Compound & Space group & Case & Theory & Remark & Result \\
\hline
monoclinic Bi3AsS6 & No. 11 & n-type carriers & HSE06+SOC & - & peak τ-scaled power factor σS²/τ at 300 K 5.7 ×10¹⁰ W/(m K² s); peak τ-scaled power factor σS²/τ at 600 K 11 ×10¹⁰ W/(m K² s); peak τ-scaled power factor σS²/τ at 900 K 14 ×10¹⁰ W/(m K² s) \\
trigonal AgNiFeF6 & No. 163 & - & r2SCAN+U & - & rms displacement of F along c at 298 K 0.149 Å; u_rms of F perpendicular to c at 298 K 0.128 Å \\
monoclinic AgAsO2 & No. 5 & - & r2SCAN meta-GGA & signs depend on the cell's orientation & SHG coefficient d16 2.21 pm/V; SHG coefficient d23 1.60 pm/V; SHG coefficient d22 1.17 pm/V; SHG coefficient d14 1.06 pm/V \\
tetragonal Ba2ThS6 & No. 137 & - & r2SCAN+rVV10 & - & S–S nearest-neighbor distance 2.09 Å; Th–S nearest-neighbor distance 2.78 Å; Ba–S nearest-neighbor distance 3.27 Å \\
CuV2O6 & C2/c & - & r2SCAN and HSE06 & - & frequency of the highest polar LO mode 1033 cm^-1 \\
monoclinic Mg2ScNbN4 & No. 10 & n-type carriers & r2SCAN+SOC & The undoped crystal's own electrons and holes change the coefficient by 10 μV/K or more up to 10¹⁸ per cm³ at 600 K and up to 10¹⁹ at 900 K, and the second set's often at heavier doping and lower temperature too. Those values hang on the gap, and on giving electrons and holes the same relaxation time. r2SCAN usually makes a gap too narrow. HSE06 gives these bands a gap of 1.08 eV & Seebeck coefficient S at T = 600 K and doping concentration 1e+18 cm⁻³ -435 μV K⁻¹; Seebeck coefficient S at T = 600 K and doping concentration 1e+19 cm⁻³ -290 μV K⁻¹; Seebeck coefficient S at T = 600 K and doping concentration 1e+20 cm⁻³ -129 μV K⁻¹ \\
Y5Nb2O12 & C2/m & - & r2SCAN meta-GGA & - & root-mean-square displacement of Y along one axis at 0 K 0.035 Å; root-mean-square displacement of Nb along one axis at 0 K 0.034 Å; root-mean-square displacement of O along one axis at 0 K 0.055 Å \\
monoclinic Mg5ZnO6 & No. 12 & T/K = 300 & r2SCAN meta-GGA & - & third-order force as a percentage of the second-order force for classical thermal displacements 13; % of heat-carrying phonon scattering from 4ph processes 7 \\
cubic Y2ZnS4 & No. 227 & - & r2SCAN meta-GGA & - & root-mean-square displacement of Y along one axis at 298 K 0.091 Å; root-mean-square displacement of Zn along one axis at 298 K 0.103 Å; root-mean-square displacement of S along one axis at 298 K 0.092 Å \\
monoclinic Fe3O2(PO4)2 & No. 14 & T/K = 300 & r2SCAN+U & - & frequency below which phonons contribute 50% of κ_L 61 cm^-1; frequency below which phonons contribute 90% of κ_L 187 cm^-1 \\
rhombohedral rhodium trifluoride (RhF3) & No. 167 & mobile holes (h⁺) & r2SCAN+SOC & The undoped crystal's own electrons and holes change the coefficient by 10 μV/K or more up to 10¹⁸ per cm³ at 900 K, and the second set's often at heavier doping and lower temperature too. Those values hang on the gap, and on giving electrons and holes the same relaxation time. r2SCAN usually makes a gap too narrow. HSE06 gives these bands a gap of 3.12 eV & Seebeck coefficient S at T = 300 K and doping concentration 1e+18 cm⁻³ 663 μV K⁻¹; Seebeck coefficient S at T = 300 K and doping concentration 1e+19 cm⁻³ 466 μV K⁻¹; Seebeck coefficient S at T = 300 K and doping concentration 1e+20 cm⁻³ 276 μV K⁻¹; Seebeck coefficient S at T = 300 K and doping concentration 1e+21 cm⁻³ 142 μV K⁻¹ \\
rhombohedral CaYAsSe & No. 160 & T/K = 600 & r2SCAN+rVV10 & - & third-order force as a percentage of the second-order force for classical thermal displacements 24; % of heat-carrying phonon scattering from 4ph processes 16; percentage of κ_lat carried by phonon coherences 3 \\
trigonal InAlIrO6 & No. 163 & - & r2SCAN meta-GGA & without LO-TO splitting & ω_max(Γ) 747 cm^-1 \\
monoclinic Ba2Hf3S8 & No. 12 & - & r2SCAN+rVV10 and r2SCAN & - & vibrational frequency with the highest IR intensity 159 cm^-1; integrated intensity of the strongest infrared absorption band 2014 km/mol; sum of infrared (IR) band intensities 7014 km/mol; frequency of the highest polar LO mode 357 cm^-1 \\
BaCa3Si10O6N12 & P1 & electrons & r2SCAN+SOC & - & Seebeck coefficient S at T = 900 K and doping concentration 1e+18 cm⁻³ -617 μV K⁻¹; Seebeck coefficient S at T = 900 K and doping concentration 1e+19 cm⁻³ -419 μV K⁻¹; Seebeck coefficient S at T = 900 K and doping concentration 1e+20 cm⁻³ -222 μV K⁻¹; Seebeck coefficient S at T = 900 K and doping concentration 1e+21 cm⁻³ -52 μV K⁻¹ \\
NaErSe2 & R-3m & at 300 K & r2SCAN meta-GGA & - & lattice component of thermal conductivity (κ_l) 3.4 W m-1 K-1; lattice contribution to thermal conductivity in the isotopically pure limit 3.4 W m-1 K-1; lattice thermal conductivity at a crystallite size of 100 nm 2.7 W m-1 K-1; lattice thermal diffusivity 2.1 mm²/s; isochoric heat capacity Cv 1.60 MJ/(m³ K); anharmonic phonon line width in % of frequency (heat-capacity-weighted average) 1.8 \\